At the r²SCAN level, monoclinic (P21/c) Hf₀.₅Zr₀.₅O₂ with Ga on 6.25% and Sc on 6.25% of cation sites and compensating vacancies on 3.12% of O sites (stress-free, one quasi-random Hf14Zr14Ga2Sc2O62 cell) (remark: not checked against measurements) shows a smallest pseudocubic lattice constant of 5.118 Å, a bpc (apc ≤ bpc ≤ cpc) of 5.174 Å and a longest pseudocubic axis of 5.299 Å.
At the LDA level, antipolar orthorhombic (Pbca) HfO₂ co-doped with 6.25 cat.% Y and 6.25 cat.% Nb (stress-free, one quasi-random Hf28Y2Nb2O64 cell) (remark: not checked against measurements) shows a smallest pseudocubic lattice constant of 4.960 Å, a bpc (apc ≤ bpc ≤ cpc) of 5.012 Å and a longest pseudocubic axis of 5.182 Å.
According to r²SCAN, antipolar Pbca Hf₀.₅Zr₀.₅O₂ co-doped with 3.12% Gd and 3.12% Sc on the cation sublattice and charge-compensated by 1.56% vacancies on the O sublattice (stress-free, one quasi-random Hf15Zr15GdScO63 cell) (remark: not checked against measurements) has a smallest pseudocubic lattice constant of 5.033 Å, a bpc (apc ≤ bpc ≤ cpc) of 5.101 Å and a longest pseudocubic axis of 5.255 Å.
According to LDA, monoclinic (P21/c) HfO2 with Si on 6.25% of the cation sites (clamped to the polar phase's (001) plane at +3% biaxial strain, in its own lowest orientation, one quasi-random Hf30Si2O64 cell) (remark: not checked against measurements) has a smallest pseudocubic lattice constant of 5.015 Å, a bpc (apc ≤ bpc ≤ cpc) of 5.097 Å and a longest pseudocubic axis of 5.363 Å.
According to LDA, the P21/c monoclinic phase of HfO₂ with La dopants at 6.25% of cation sites and charge-neutralizing O vacancies at 1.56% of sites (clamped to the polar phase's (001) plane at -3% biaxial strain, in its own lowest orientation, one quasi-random Hf30La2O63 cell) (remark: not checked against measurements) has a smallest pseudocubic lattice constant of 4.853 Å, a bpc (apc ≤ bpc ≤ cpc) of 5.055 Å and a longest pseudocubic axis of 5.342 Å.
At the HSE06 level, tetragonal (P42/nmc) HfO2 with Si on 12.5% of the cation sites (stress-free, one quasi-random Hf28Si4O64 cell) (remark: not checked against measurements; the tetragonal cell is distorted, and is tetragonal only on average) shows a smallest pseudocubic lattice constant of 5.011 Å, a bpc (apc ≤ bpc ≤ cpc) of 5.047 Å and a longest pseudocubic axis of 5.251 Å.
According to r²SCAN+rVV10, P21/c-HfO₂ (clamped to the polar phase's (101) plane at -2% biaxial strain, in its own lowest orientation) (remark: not checked against measurements; the monoclinic phase is strongly distorted) has a smallest pseudocubic lattice constant of 4.918 Å, a bpc (apc ≤ bpc ≤ cpc) of 5.176 Å and a longest pseudocubic axis of 5.470 Å.
At the r²SCAN level, the P21/c monoclinic phase of ZrO₂ with Ba dopants at 3.12% of cation sites and charge-neutralizing O vacancies at 1.56% of sites (stress-free, one quasi-random Zr31BaO63 cell) (remark: not checked against measurements) shows a smallest pseudocubic lattice constant of 5.153 Å, a bpc (apc ≤ bpc ≤ cpc) of 5.256 Å and a longest pseudocubic axis of 5.333 Å.
At the r²SCAN+rVV10 level, barium-doped o-HfO₂ (Pbcn), dopant content 3.12% of cation sites, compensating oxygen-vacancy content 1.56% of oxygen sites (stress-free, one quasi-random Hf31BaO63 cell) (remark: not checked against measurements) shows a smallest pseudocubic lattice constant of 4.927 Å, a bpc (apc ≤ bpc ≤ cpc) of 5.216 Å and a longest pseudocubic axis of 5.693 Å.
At the PBEsol level, O-deficient monoclinic HfO₂ (P21/c) with 1.56% of O sites vacant and uncompensated (clamped to the polar phase's (001) plane at -2% biaxial strain, in its own lowest orientation, Hf32O63 cell) (remark: not checked against measurements) shows a smallest pseudocubic lattice constant of 4.916 Å, a bpc (apc ≤ bpc ≤ cpc) of 5.122 Å and a longest pseudocubic axis of 5.335 Å.
According to r²SCAN+rVV10, oxygen-deficient monoclinic ZrO₂ (P21/c) with La at a cation fraction of 12.5%, compensating vacancies at 3.12% of the oxygen positions and plane-by-plane dopant filling of contiguous cation planes normal to the polar cell's b axis (stress-free, Zr28La4O62 cell) (remark: not checked against measurements) has a smallest pseudocubic lattice constant of 5.211 Å, a bpc (apc ≤ bpc ≤ cpc) of 5.248 Å and a longest pseudocubic axis of 5.345 Å.
According to PBEsol, P21/c-ZrO₂ (clamped to the polar phase's (111) plane at +2% biaxial strain, in its own lowest orientation) (remark: not checked against measurements) has a smallest pseudocubic lattice constant of 4.957 Å, a bpc (apc ≤ bpc ≤ cpc) of 5.118 Å and a longest pseudocubic axis of 5.334 Å.